5-atom antimony nucleus on the clean ZrN(100) surface, most stable isomer not lying flat on the surface; r2SCAN+rVV10 (remark: the program warned about an electronic state); shortest Sb-Sb distance in the cluster 2.96 angstrom; nearest-neighbour distance to surface N 2.89 angstrom; net atomic charge summed over the cluster, Bader method -1.88 e; net Hirshfeld spin moment of the cluster 0.0 μB; cluster–substrate binding energy excluding the relaxation of the detached cluster (positive = bound) 7.35 eV
diffusion of the pair of substitutional Cl and a vacancy on Ni sites along the Σ7 (321)[-111] symmetric tilt grain boundary in CsCl-type NiAl; DFT (r2SCAN) (remark: not checked against measurements; a path might leave an antisite behind); migration barrier along [-111] 2.07 eV; migration barrier along [1-45] 2.44 eV; migration barrier along the easiest direction, referenced to bulk -0.96 eV; migration barrier in the easiest direction minus the bulk's, plus the segregation energy -2.87 eV
bare monoclinic ZrO2(-111), N atom (bonded to N and C, and to Zr of the surface) of intact adsorbed benzotriazole, coverage 0.75 per nm²; HSE06 ΔSCF on r2SCAN+rVV10 geometries (remark: its lab check passed, but had no case like this; less sure, as electrons probably drifted into a level that the hole pulls down); E$_{B}$(N 1s) (adsorbate-free surface E$_{vac}$ = 0, calibrated to one experimental line) 406.03 eV
the aqueous cleavage of the Ti-N bond of Ti(OH)3-NHTi(OH)3 (a cluster model of the oxidised surface of a nitride of Ti) by HCl, 3 further explicit waters, etchant at 1 mol/L, its parts already together, a path on which the metal first binds the new group; B3LYP-D4/C-PCM (remark: this method missed its lab check; rough, as its top isn't a saddle; the metal has fewer neighbors than in many solids, so may react far more easily than its film; the metal may hold too few waters; ωB97M-V's barriers on metals are below measured ones; forms with a further bridge, which can be much lower, were left out); increase in Gibbs energy at 25 °C across the pair of points setting the barrier in ωB97M-V 15.7 kJ mol⁻¹
shorted metal-ferroelectric-metal structure of Pca2_1 Hf$_{0.5}$Zr$_{0.5}$O$_{2}$(111) with Ru(0001) as top and bottom electrodes, 6 cation planes thick, ordered alloy, hcp Ru strained to fit the film, abrupt single-domain model, polarization counted from cubic fluorite, with Mo in place of all the outermost cations and 1 O added for each outermost cation at its top interface, at the bottom electrode; TASK on r2SCAN+rVV10 geometries (remark: the same calculation in r2SCAN+rVV10 missed its lab check; rough, as the potential in the film isn't linear; includes any change in the interface's bonding); electron barrier change ΔΦ$_{n}$ upon polarization switching (away from the electrode minus toward it) -0.11 eV
monoclinic hafnium oxide, complex formed by substitutional Ti on the Hf site and substitutional Ba on the Hf site, most stable configuration of each charge state; hybrid DFT (HSE06) (remark: not checked against measurements); (-3/-2) defect level above the top of the valence band 4.49 eV; pressure coefficient of the (-2/-3) charge transition level with respect to the valence band edge 23 meV/GPa; d[E$_{C}$ − ε(-2/-3)]/dP -22 meV/GPa
Zn in place of Al at the 180° domain wall on (10-10) in wurtzite AlN, the zigzag inversion boundary IDB*, charge -1, one defect per 185 Å² of wall, wall moving held flat; r2SCAN on r2SCAN+rVV10 geometries (remark: not checked against measurements); DW migration barrier, defect-free, same wall area 6.017 eV
shorted metal-ferroelectric-metal structure of Pca2_1 Hf$_{0.5}$Zr$_{0.5}$O$_{2}$(001) with Mo(110) as top and bottom electrodes, 8 cation planes thick, ordered alloy, bcc Mo strained to fit the film, abrupt single-domain model, polarization counted from cubic fluorite, with Sc in place of all the outermost cations and 1/2 O removed for each outermost cation at its top interface, polarized away from the top interface, planes counted from the interface that the polarization points away from; r2SCAN+rVV10 (remark: not checked against measurements); average atoms-in-molecules (AIM) charge per cation in cation layer 7 2.66 e; average atoms-in-molecules (AIM) charge per cation in cation layer 8 2.30 e